Ni3PO7 in R3m | RPA@r2SCAN (remark: not the ground state; doubtful: it includes the strain energy of another functional's geometry) | formation enthalpy -1.11 eV atom⁻¹